Calculated properties

[RPBE//r2SCAN+rVV10] ZrO2(-111) (monoclinic, fluorinated surface, 18.0 F/nm²), reaction Zr* + 4 F* + 4 HI(g) → Zr vacancy + ZrI4(g) + 4 HF(g) at a top Zr atom (originally bonded to 6 F; already out on the surface, 6.4 Å from its lattice site), after surface restructuring, in a cell of 1.33 nm² (remark: r2SCAN+rVV10 missed its lab check on which materials etch; the surface has many rebuilt forms, and lower ones may exist; the surface is metastable, as it has a lower form): overall ΔE per removed atom = 2.30 eV
[ωB97X-D3(BJ)] TS for the abstraction SiF4 + GeH3 → SiF3 + GeH3F in the gas phase, on the doublet surface: Si-F distance (breaking bond) = 2.03 Å, Mayer bond order of the breaking Si–F bond = 0.41, bond-forming Ge···F distance = 1.88 Å, Ge–F Mayer bond order (forming bond) = 0.58